At the PBEsol level, Fe_Mn in a sheet of Mn2CoO6 (16.7% Fe doping) (remark: not the ground state; doubtful: the cells may be in different spin or electronic states, so their differences needn't come from the stated change) shows a density of electronic states g(E) within roughly 0.4 eV on either side of the Fermi level of 0.492 states/eV per atom, a spin polarization P close to the Fermi level of 24.36 % and a total spin moment ms of the cell of 15.59 μ_B. According to MS-B86bl, VCr2Mn (F-43m, No. 216) (remark: doubtful) has a density of electronic states g(E) within roughly 0.4 eV on either side of the Fermi level of 0.353 states/eV per atom, a spin polarization P close to the Fermi level of 25.71 % and a largest single-site spin moment (m_max) of 2.666 μ_B. At the HSEsol level, ZrNbGe2Sb2 (P4mm, No. 99) shows a density of electronic states g(E) within roughly 0.4 eV on either side of the Fermi level of 0.248 states/eV per atom. According to HSE06, Ca2AgCu3Sn4 (P-4m2, No. 115) has a density of electronic states g(E) within roughly 0.4 eV on either side of the Fermi level of 0.326 states/eV per atom. At the PBEsol level, neutral V_Sn (site 3 of 3) in Sr2Pd3InSn4 (P-4m2, No. 115) (cell size N_atoms = 30) shows a density of electronic states g(E) within roughly 0.4 eV on either side of the Fermi level of 0.484 states/eV per atom. According to HSE06, a neutral Ca-on-In antisite (5-fold site) in Ca2Zn4In3Ga (P-4m2) (30-atom cell) has a density of electronic states g(E) within roughly 0.4 eV on either side of the Fermi level of 0.291 states/eV per atom. According to r²SCAN, Cu_Zn (3-fold site) in Y2Zn5Si (P2_1/m, No. 11) (1 of 20 replaced) has a density of electronic states g(E) within roughly 0.4 eV on either side of the Fermi level of 0.351 states/eV per atom. At the PBEsol level, La2Os4Ga3CuC2 (I4mm) shows a density of electronic states g(E) within roughly 0.4 eV on either side of the Fermi level of 0.348 states/eV per atom, a Hill shear modulus of 115.1 GPa, a Hill-averaged Young's modulus of 286.9 GPa, a largest normal-mode wavenumber at the simulation cell's Brillouin-zone center of 783.4 cm-1, a Poisson's ratio (Voigt–Reuss–Hill average) of 0.246 and a polycrystalline longitudinal sound velocity of 5.378 km/s. At the MS-B86bl level, Au_Cu (site 3 of 4) in NiCu3 (R-3m, No. 166) (16.7% Au doping) shows a density of electronic states g(E) within roughly 0.4 eV on either side of the Fermi level of 0.691 states/eV per atom. At the r²SCAN level, neutral V_Ag (next to 6 Ag and 6 Pd) in Pd7Ag5 (Pmm2, No. 25) (cell size N_atoms = 36) shows a density of electronic states g(E) within roughly 0.4 eV on either side of the Fermi level of 0.818 states/eV per atom. At the r²SCAN level, neutral V_O (site 2 of 4) in monoclinic EuPO4 (cell size N_atoms = 24) shows a density of electronic states g(E) within roughly 0.4 eV on either side of the Fermi level of 0.300 states/eV per atom, a spin polarization P close to the Fermi level of 100 %, a total spin moment ms of the cell of 26 μ_B and a largest single-site spin moment (m_max) of 6.275 μ_B. At the HSE06 level, Ta_Ti in TiNb2Mo5 (I4/mmm, No. 139) (1 of 4 replaced) shows a density of electronic states g(E) within roughly 0.4 eV on either side of the Fermi level of 0.596 states/eV per atom.